Computed values

With r²SCAN, we obtain for uranium dinitride (UN₂) (#225) an average Bader volume of U of 14.2 Å3 and an average Bader volume of N of 11.1 Å3.
Calculations on InSrBa (#107) with r²SCAN yield an average Bader volume of Ba of 40.8 Å3, an average Bader volume of Sr of 33.0 Å3 and an average Bader volume of In of 59.5 Å3.
Calculations on VMgP₄O₁₂ (#15) with r2SCAN+U yield an average Bader volume of Mg of 4.7 Å3, an average Bader volume of V of 10.1 Å3, an average Bader volume of P of 2.8 Å3 and an average Bader volume of O of 15.8 Å3.
Calculations on Pd5Zn (Cmmm) with r²SCAN yield an average Bader volume of Pd of 15.3 Å3 and an average Bader volume of Zn of 11.0 Å3.
Calculations on IrCr (#62) with r²SCAN yield an average Bader volume of Cr of 9.6 Å3 and an average Bader volume of Ir of 17.6 Å3.
With r2SCAN+rVV10, we obtain for Cs4H2BrF (Imma) an average Bader volume of Cs of 40.5 Å3, an average Bader volume of H of 21.9 Å3, an average Bader volume of Br of 43.3 Å3 and an average Bader volume of F of 21.0 Å3.
Calculations on Au₃Cs₆HBr₂ (#12) with r2SCAN+rVV10 yield an average Bader volume of Cs of 41.0 Å3, an average Bader volume of Au of 50.7 Å3, an average Bader volume of H of 24.7 Å3 and an average Bader volume of Br of 47.1 Å3.
Calculations on Ag₅Mg₄La (#123) with r²SCAN yield an average Bader volume of La of 24.1 Å3, an average Bader volume of Mg of 6.4 Å3 and an average Bader volume of Ag of 29.4 Å3.
Calculations on SnGaPtCa (#12) with r²SCAN yield an average Bader volume of Ca of 13.7 Å3, an average Bader volume of Pt of 26.3 Å3, an average Bader volume of Ga of 18.7 Å3 and an average Bader volume of Sn of 24.7 Å3.
Calculations on potassium dithorium phosphate (KTh₂(PO₄)₃) (#15) with r²SCAN yield an average Bader volume of K of 20.5 Å3, an average Bader volume of Th of 16.8 Å3, an average Bader volume of P of 2.8 Å3 and an average Bader volume of O of 15.0 Å3.
With r²SCAN, we obtain for Au₄Mg₇Ca₃ (#12) an average Bader volume of Ca of 15.3 Å3, an average Bader volume of Mg of 10.8 Å3 and an average Bader volume of Au of 49.5 Å3.
With r2SCAN+rVV10, we obtain for TcNaRbCl₆ (#163) an average Bader volume of Rb of 28.8 Å3, an average Bader volume of Na of 9.1 Å3, an average Bader volume of Tc of 12.4 Å3 and an average Bader volume of Cl of 33.6 Å3.
Calculations on SnMnO₄ (#119) with r2SCAN+U yield an average Bader volume of Mn of 7.0 Å3, an average Bader volume of Sn of 10.1 Å3 and an average Bader volume of O of 13.8 Å3.
With r2SCAN+rVV10, we obtain for In₂ZnTe₃Se (#1) an average Bader volume of Zn of 16.6 Å3, an average Bader volume of In of 23.5 Å3, an average Bader volume of Te of 41.4 Å3 and an average Bader volume of Se of 34.8 Å3.
Calculations on Ru₄V₃Ti (#47) with r²SCAN yield an average Bader volume of Ti of 8.8 Å3, an average Bader volume of V of 9.4 Å3 and an average Bader volume of Ru of 18.1 Å3.
Calculations on rhombohedral perovskite cesium triiodogermanate with r2SCAN+rVV10 yield an average Bader volume of Cs of 42.7 Å3, an average Bader volume of Ge of 19.4 Å3 and an average Bader volume of I of 49.3 Å3.
Calculations on silver titanyl phosphate (AgTiO(PO₄)) (#33) with r²SCAN yield an average Bader volume of Ag of 22.2 Å3, an average Bader volume of Ti of 6.9 Å3, an average Bader volume of P of 2.7 Å3 and an average Bader volume of O of 14.2 Å3.
With r²SCAN, we obtain for Rh2Pd (P-3m1) an average Bader volume of Rh of 14.0 Å3 and an average Bader volume of Pd of 14.3 Å3.
With r2SCAN+rVV10, we obtain for copper ditelluride (CuTe₂) (#58) an average Bader volume of Cu of 13.6 Å3 and an average Bader volume of Te of 30.0 Å3.
With r2SCAN+U, we obtain for NbRhCoO₆ (#102) an average Bader volume of Co of 7.1 Å3, an average Bader volume of Rh of 10.8 Å3, an average Bader volume of Nb of 8.9 Å3 and an average Bader volume of O of 11.0 Å3.
With r²SCAN, we obtain for Au₄Pd₃Mg₂ (#12) an average Bader volume of Mg of 5.5 Å3, an average Bader volume of Pd of 17.9 Å3 and an average Bader volume of Au of 20.6 Å3.
Calculations on Al₃AuNiCoZr₃ (#174) with r²SCAN yield an average Bader volume of Zr of 14.3 Å3, an average Bader volume of Co of 20.4 Å3, an average Bader volume of Ni of 24.7 Å3, an average Bader volume of Au of 28.8 Å3 and an average Bader volume of Al of 11.0 Å3.
Calculations on PdCa₂ (#140) with r²SCAN yield an average Bader volume of Ca of 18.6 Å3 and an average Bader volume of Pd of 41.9 Å3.
Calculations on C₈H₆Br₂Cl₂CuN₄ (#14) with r2SCAN+rVV10 yield an average Bader volume of Cu of 11.3 Å3, an average Bader volume of C of 9.5 Å3, an average Bader volume of N of 14.2 Å3, an average Bader volume of H of 5.3 Å3, an average Bader volume of Br of 33.4 Å3 and an average Bader volume of Cl of 29.6 Å3.
With r²SCAN, we obtain for lanthanum dioxide carbonate (La₂O₂(CO₃)) (#40) an average Bader volume of La of 18.7 Å3, an average Bader volume of C of 3.6 Å3 and an average Bader volume of O of 14.9 Å3.
With r2SCAN+rVV10, we obtain for CdAgYCl₆ (#163) an average Bader volume of Ag of 19.7 Å3, an average Bader volume of Y of 13.9 Å3, an average Bader volume of Cd of 15.7 Å3 and an average Bader volume of Cl of 29.8 Å3.
Calculations on AlAu₂Sr₂ (#12) with r²SCAN yield an average Bader volume of Sr of 21.1 Å3, an average Bader volume of Au of 38.7 Å3 and an average Bader volume of Al of 13.8 Å3.
Calculations on BaTiSeS2 (C2221) with r²SCAN yield an average Bader volume of Ba of 27.1 Å3, an average Bader volume of Ti of 9.0 Å3, an average Bader volume of Se of 30.9 Å3 and an average Bader volume of S of 27.5 Å3.
With r2SCAN+rVV10, we obtain for Ti₂AsSe₆ (#12) an average Bader volume of Ti of 9.5 Å3, an average Bader volume of As of 15.6 Å3 and an average Bader volume of Se of 28.8 Å3.
With r2SCAN+U, we obtain for Ca₂V(HPO₄)₂(PO₄)·H₂O (#15) an average Bader volume of Ca of 11.9 Å3, an average Bader volume of V of 8.0 Å3, an average Bader volume of H of 1.9 Å3, an average Bader volume of P of 2.8 Å3 and an average Bader volume of O of 15.1 Å3.
With r²SCAN, we obtain for CdAgCs₂F₆ (#139) an average Bader volume of Cs of 31.9 Å3, an average Bader volume of Ag of 15.2 Å3, an average Bader volume of Cd of 13.9 Å3 and an average Bader volume of F of 14.6 Å3.
With r²SCAN, we obtain for ZrSc₂Se₄ (#12) an average Bader volume of Sc of 11.1 Å3, an average Bader volume of Zr of 15.0 Å3 and an average Bader volume of Se of 31.6 Å3.